DFT results

PET-OMat-S (machine-learned potential) gives intermetallic MgInCu4 in No. 216 a formation enthalpy of -0.12 eV atom⁻¹.

hybrid DFT (HSE06) predicts that Ti3ZrC2As2 in No. 156 (remark: doubtful: it includes the strain energy of another functional's geometry) has a formation enthalpy of -1.04 eV atom⁻¹.

DFT (r2SCAN) gives TiZrMoSi6 (titanium zirconium molybdenum silicide) in No. 3 a formation enthalpy of -0.47 eV atom⁻¹.

hybrid DFT (HSE06) predicts that intermetallic CuIn4 in No. 221 (remark: doubtful: it includes the strain energy of another functional's geometry) has a formation enthalpy of 0.13 eV atom⁻¹.

rVV10 gives TaZr2S5Se in No. 156 a formation enthalpy of -1.29 eV atom⁻¹.

hybrid DFT (HSE06) predicts that HfTiN2S in No. 107 has a formation enthalpy of -1.56 eV atom⁻¹.

MS1 predicts that intermetallic HfTiZnGa in No. 119 has a formation enthalpy of -0.39 eV atom⁻¹.

r2SCAN+D3(BJ)-ATM predicts that Sc3BiSe4Cl4 in No. 8 has a formation enthalpy of -1.81 eV atom⁻¹.

DFT (r2SCAN) gives Ba2Mg3Si (barium magnesium silicide) in No. 166 a formation enthalpy of -0.14 eV atom⁻¹.

DFT (PBEsol) gives RbIrS2 (rubidium iridium sulfide) in No. 166 a formation enthalpy of -0.44 eV atom⁻¹.

DFT (PBEsol) gives intermetallic Zr3Au2In in No. 123 a formation enthalpy of -0.50 eV atom⁻¹.

DFT (LDA) predicts that TiCuGe (titanium copper germanide) in No. 189 (remark: doubtful: it includes the strain energy of another functional's geometry) has a formation enthalpy of -0.47 eV atom⁻¹.

DFT (r2SCAN) gives TiSnPt2S7Te in No. 8 a formation enthalpy of -0.68 eV atom⁻¹.

DFT (PBEsol) gives ordered SnS0.8Se0.2 in No. 139 a formation enthalpy of -0.46 eV atom⁻¹.

DFT (r2SCAN) gives Ti6CN5 in No. 187 a formation enthalpy of -1.38 eV atom⁻¹.

WC gives Ge3S2Se in No. 71 (remark: doubtful: it includes the strain energy of another functional's geometry) a formation enthalpy of -0.27 eV atom⁻¹.